Computed values

DD-RSH-CAM run on cubic Y2O3, W substituting for Y (WY), substitutional site 8a, coordination number 6 with O ligands, mean bond length at the site 2.28 Å finished: distance from the W atom to its nearest neighbour, O (charge 0) = 2.19 Å, displacement of the W atom from the lattice site (charge 0) = 0.00 Å, distance from the W atom to its nearest neighbour, O (charge -1) = 2.18 Å, displacement of the W atom from the lattice site (charge -1) = 0.12 Å
DD-RSH-CAM run on Y3Al5O12 garnet, W substituting for Y (WY) finished: distance from the W atom to its nearest neighbour, O (charge +3) = 2.02 Å, displacement of the W atom from the lattice site (charge +3) = 0.01 Å, distance from the W atom to its nearest neighbour, O (charge +2) = 2.06 Å, displacement of the W atom from the lattice site (charge +2) = 0.00 Å, distance from the W atom to its nearest neighbour, O (charge +1) = 2.16 Å, displacement of the W atom from the lattice site (charge +1) = 0.00 Å
DFT-HSE06 run on tetragonal ZrO2, interstitial W (W_i) (remark: this charge state isn't settled) finished: distance from the W atom to its nearest neighbour, O (charge +6) = 1.84 Å, distance from the W atom to its nearest neighbour, O (charge +5) = 1.94 Å, distance from the W atom to its nearest neighbour, O (charge +4) = 2.09 Å, distance from the W atom to its nearest neighbour, O (charge +2) = 2.11 Å
DFT-r2SCAN run on t-HfO2, interstitial W (W_i) (remark: this charge state isn't settled) finished: distance from the W atom to its nearest neighbour, O (charge +6) = 1.87 Å, distance from the W atom to its nearest neighbour, O (charge +4) = 2.09 Å, distance from the W atom to its nearest neighbour, O (charge +2) = 2.12 Å
DFT-HSE06 run on cubic SrTiO3 (Pm-3m), interstitial W (W_i) finished: distance from the W atom to its nearest neighbour, O (charge +6) = 1.77 Å, distance from the W atom to its nearest neighbour, O (charge +5) = 1.87 Å, distance from the W atom to its nearest neighbour, O (charge +4) = 1.91 Å, distance from the W atom to its nearest neighbour, O (charge +1) = 2.07 Å, distance from the W atom to its nearest neighbour, O (charge 0) = 2.07 Å
DD-RSH-CAM run on rutile TiO2, W substituting for Ti (WTi) finished: distance from the W atom to its nearest neighbour, O (charge +2) = 1.88 Å, displacement of the W atom from the lattice site (charge +2) = 0.01 Å, distance from the W atom to its nearest neighbour, O (charge +1) = 1.91 Å, displacement of the W atom from the lattice site (charge +1) = 0.00 Å, distance from the W atom to its nearest neighbour, O (charge 0) = 1.91 Å, displacement of the W atom from the lattice site (charge 0) = 0.01 Å